Calculated properties

At the r²SCAN level, B1 LiCl shows a B/G of 1.46, a longitudinal sound velocity vL of 5.63 km s⁻¹, a speed of sound (transverse waves) of 3.37 km s⁻¹, an average speed of sound of 3.73 km s⁻¹, a TD of 434 K and a κL,min of 1.1 W m-1 K-1. Experiment gives it a longitudinal speed of sound of 5.256 km/s (rock salt, 295 K, Hill average of measured single-crystal constants, ultrasonic pulse), a transverse speed of sound of 3.052 km/s (rock salt, 295 K, Hill average of single-crystal constants, ultrasonic pulse) and a Debye temperature of 422 K.
According to r²SCAN, Al1 Cu6 Sn1 (Pmm2) has an average Bader volume per Cu atom of 13.2 Å^3, an average Bader volume per Al atom of 8.2 Å^3 and an average Bader volume per Sn atom of 17.2 Å^3.
At the r²SCAN level, In2 Pd1 Pt8 (Immm) shows an ε1 at 633 nm of -12 and an imaginary part of the relative permittivity at 633 nm of 22.
According to r²SCAN, Ce2 P6 Pu3 Th1 (C2/m) has a Pu–P nearest-neighbor distance of 2.88 angstrom, a Th–P nearest-neighbor distance of 2.92 angstrom and a Ce–P nearest-neighbor distance of 2.93 angstrom.
According to r2SCAN+U+rVV10, F6 Hg3 Mn1 S2 (P-3m1) has a mh (∥ ab) of 3.5 mₑ and a hole effective mass along the c axis of 4.4 mₑ.
At the r²SCAN level, Cu15 Ga2 Sr2 (R-3m) shows a worst-axis resistivity scaling figure of merit ρ0 × λ of 14.8 ×10⁻¹⁶ Ω m².
According to r²SCAN, Er2 Ga1 Ni2 (Immm) has a smallest nickel–nickel separation d_min of 2.45 angstrom, a Ni–Ga nearest-neighbor distance of 2.51 angstrom and an Er–Ni nearest-neighbor distance of 2.79 angstrom.
According to r²SCAN, α-Ca3Al2N4 has an electron effective mass for density of states calculations of 0.41 mₑ, an electron effective density of states (Nc) at 300 K of 6.7e+18 per cm³, an energy distance from the lowest conduction band to the next of 0.34 eV, an effective mass of holes of 4.8 mₑ, a hole density-of-states effective mass of 9.5 mₑ and a hole effective density of states (Nv) at 300 K of 7.3e+20 per cm³.
According to r2SCAN + SOC, Ba1 Mg1 S3 Zn1 (Cmcm) has a r2SCAN Eg w/ SOC of 2.60 eV.
According to r²SCAN, Fe4 Rh1 Ti1 (F-43m) has a cell volume per atom of 13 A^3/atom.
At the r2SCAN+rVV10 level, C8H12Cl6N4O2Re (P2_1/c) shows a VBM offset between the two spin channels of 1.25 eV and a width of the fully spin-polarized energy window above the CBM of 0.03 eV.
At the r²SCAN level, Mn1 Ni6 Rh2 (C2/m) shows a main component Vzz of the EFG tensor at Mn of 1.19 ×10²¹ V/m², a η of the EFG at Mn of 0.64, a modulus of the manganese nuclear quadrupole coupling e²Qq/h of 9.46 MHz, a highest Mn NQR frequency of 2.65 MHz, a main component Vzz of the EFG tensor at Rh of -2.24 ×10²¹ V/m² and a η of the EFG at Rh of 0.34.